With r²SCAN, we obtain for an Y–B defect pair (Y(Al)–B(Al)) in AlN (aluminum nitride) (charge +1, Cs symmetry, local vibrational mode: the 2nd highest of 2) a ¹¹B→¹⁰B isotope shift of the harmonic frequency for the defect's B atom of 27.6 1/cm. With r²SCAN+rVV10, we obtain for a gain peak (mostly the symmetric C-H stretch of CH3 bonded to Ga) in the infrared difference spectrum (after less before, reacting groups only, field normal to the surface, 20 cm-1 line width) of the step GaMe3 → GaMe2* + Me* on bare Mo(110) surface (computational cell 1.1 nm² in area) (remark: such values missed their lab check in r2SCAN+rVV10; the product may have lower forms) a harmonic normal-mode frequency of 3012 1/cm. Calculations on an ordered alloy with Sn on 1 of 16 Ge sites in Ge [Fd-3m] (neutral Ge15Sn cell of symmetry F-43m, in shear on (111) along [11-2], other stresses relaxed) with r²SCAN yield a normal strain εn across the shear plane at γ = 1.4% of 0.0 %, a normal strain εn across the shear plane at γ = 3.5% of 0.1 %, a normal strain εn across the shear plane at γ = 7% of 0.2 %, a normal strain εn across the shear plane at γ = 10.5% of 0.3 %, a normal strain εn across the shear plane at γ = 14% of 0.4 % and a normal strain εn across the shear plane at γ = 17.5% of 0.4 %. Calculations on an O atom (bonded to C, and to Hf of the surface) of intact adsorbed acetic acid on hydroxylated (-111) facet of m-HfO2 bearing 2.3 terminal and 2.3 bridging OH groups plus 2.3 adsorbed H2O per nm² (adsorbed at an areal density of 0.76/nm²) with HSE06 ΔSCF on r²SCAN+rVV10 geometries (remark: its lab check passed, but had no case like this; at best metastable, as a reacted form is lower) yield an EB(O 1s) (adsorbate-free surface E_vac = 0, calibrated to one experimental line) of 537.44 eV and an O 1s BE shift from the substrate signal of 2.72 eV.